Simulation summary

trigonal AsSeCl (P3m1, No. 156) by LDA (remark: doubtful) => average electronic part of the relative permittivity 11.56, n∞ (orientational average) 3.400
tetragonal V5RhZn2 (P-4m2, No. 115) by SOGGA => computed E_gap 0.00 eV
MgMn3STe3 (C2) by HISS (remark: doubtful) => net magnetic moment μ 0.00 μ_B/atom
tetragonal Y2PdCd (P4/mmm, No. 123) by r²SCAN => DOS within ~0.2 eV of EF 0.568 states/eV per atom, mean magnitude of the group velocity on the Fermi surface 5.331 10⁵ m/s, ħω_p (directional average) 4.603 eV, Drude ħω_p (ab-plane component) 4.772 eV, unscreened plasma frequency along c 4.243 eV, ρ × λ (directional average) 13.93 10⁻¹⁶ Ω m²
tetragonal YInAl2N4 (I-4, No. 82), under biaxial strain of +4.5% in the (001) plane, other dimensions fixed by PET-OMAD-S+D3(BJ) (machine-learned potential) (remark: without LO-TO splitting) => top zone-centre optical mode 608 cm⁻¹
cubic Sc3NbO (Pm-3m, No. 221) by HSE06 => computed E_gap 0.00 eV
cubic CuBC4N4 (P-43m, No. 215) by HISS => computed E_gap 5.49 eV
monoclinic Pd2GaAl2 (C2/m, No. 12) by PBEsol => computed E_gap 0.00 eV